First-principles data

Crystal & Case & Theory & Remark & Result \\
\hline
non-crystalline Al2O3 carrying 7.2 fluorine atoms per nm² of surface & O atom (bonded to H and C; donating an H bond to O) of intact adsorbed hexafluoroacetylacetone (enol), 0.90 nm⁻² coverage & HSE06 ΔSCF on r2SCAN+rVV10 geometries & not checked against measurements; one small patch, and a learned potential made the glass; the surface is metastable, as it has a lower form & core-level O 1s binding-energy shift (relative to O bonded to H and C in gaseous Hhfac) 0.19 eV \\
amorphous oxide of In and Ga in the atomic ratio 3:1 & O atom (neighbours In at 2.12 Å (which has 5 O), In at 2.22 Å (6 O), In at 2.26 Å (6 O), In at 2.26 Å (6 O); 2.33 Å from the defect) at an O vacancy (charge +2; the missing O was bonded to 2 In and 1 Ga; nearest metals Ga at 2.3 Å, In at 2.5 Å, In at 2.5 Å, Ga at 2.6 Å and In at 2.9 Å) & HSE06 ΔSCF on r2SCAN geometries & not checked against measurements; a learned potential made the glass; without the cell's charged background, about 0.2 eV higher per unit of positive charge & core-level O 1s binding-energy shift (relative to its element's mean in the defect-free film) 0.60 eV \\
Ga-terminated GaAs(001)/Al2O3 heterostructure & O atom (bonded to 1 Al at 1.78 Å and 2 Ga at 1.85 to 2.26 Å; 2.3 Å from the defect's centre; 0.2 Å into the amorphous Al2O3 from the interface) at a Ga dangling bond (backed by two As and one O) (charge -1; 0.2 Å into the GaAs from the interface) in a stack & HSE06 ΔSCF & atoms' shifts narrowly missed their lab check; one small model of the interface; includes a wider rearrangement of the stack & core-level O 1s binding-energy shift (relative to the same atom without the defect) -0.95 eV \\
bilayer of a-HfO2 on top of a-InGaZn4O7 & O atom (bonded to 3 Hf at 2.00 to 2.77 Å and 1 Zn at 2.07 Å; 2.3 Å from the defect's centre; 3.6 Å into the amorphous HfO2 from the interface) at an O vacancy (charge 0; 3.1 Å into the amorphous HfO2 from the interface) in a stack & HSE06 ΔSCF & atoms' shifts narrowly missed their lab check; one small model of the interface; includes a wider rearrangement of the stack & core-level O 1s binding-energy shift (relative to the same atom without the defect) -0.46 eV \\